Computed values

## KCrAs2OSe6 (C2)
r2SCAN+rVV10 results
dNN(As–O): 1.81 angstrom
dNN(As–Se): 2.29 angstrom
dNN(Cr–Se): 2.52 angstrom
dNN(K–Se): 3.40 angstrom

## C22H10N8PtS8 (P-1)
r2SCAN+rVV10 results
dNN(C–H): 1.08 angstrom
dNN(C–N): 1.16 angstrom
shortest C–C distance: 1.38 angstrom
dNN(N–S): 1.58 angstrom
dNN(C–S): 1.72 angstrom
dNN(Pt–S): 2.28 angstrom

## Ti2CAs (R3m)
r2SCAN results
dNN(Ti–C): 2.14 angstrom
dNN(Ti–As): 2.63 angstrom

## SrPtIn2 (Cmcm)
r2SCAN results
dNN(Pt–In): 2.79 angstrom
dNN(Sr–Pt): 3.09 angstrom

## CaMn2ZrO6 (R3)
r2SCAN+U results
dNN(Mn–O): 1.91 angstrom
dNN(Zr–O): 2.07 angstrom
dNN(Ca–O): 2.30 angstrom

## Mg2Ag6Sn (C2/m)
r2SCAN results
dNN(Mg–Ag): 2.82 angstrom
shortest Ag–Ag distance: 2.86 angstrom
dNN(Ag–Sn): 2.90 angstrom

## NiSeO2 (P1)
r2SCAN+U results
dNN(Se–O): 1.69 angstrom
dNN(Ni–O): 1.93 angstrom

## Ca6MnO8 (Fm-3m)
r2SCAN+U results
dNN(Mn–O): 1.97 angstrom
dNN(Ca–O): 2.34 angstrom

## BaPd2Al2 (I4/mmm)
r2SCAN results
dNN(Pd–Al): 2.53 angstrom
dNN(Ba–Pd): 3.43 angstrom

## BaSrTi2N4 (P4mm)
r2SCAN results
dNN(Ti–N): 1.81 angstrom
dNN(Ba–N): 2.73 angstrom
dNN(Sr–N): 2.78 angstrom

## Au3Zn2Sn2 (C2/m)
r2SCAN results
dNN(Au–Zn): 2.66 angstrom
dNN(Au–Sn): 2.82 angstrom

## moganite-type aluminium phosphate (P2/c)
r2SCAN results
dNN(P–O): 1.53 angstrom
dNN(Al–O): 1.74 angstrom

## Cs3UCl8 (P63mc)
r2SCAN+U results
dNN(U–Cl): 2.59 angstrom
dNN(Cs–Cl): 3.38 angstrom

## Sc12Os3Br16 (P-1)
r2SCAN+rVV10 results
dNN(Sc–Br): 2.65 angstrom
dNN(Sc–Os): 2.69 angstrom

## BiPt4Te8 (R-3m)
r2SCAN+rVV10 results
dNN(Pt–Te): 2.71 angstrom
dNN(Bi–Te): 3.12 angstrom

## Cs(NH3)NH2 (Pnma)
r2SCAN results
dNN(N–H): 1.02 angstrom
dNN(Cs–N): 3.07 angstrom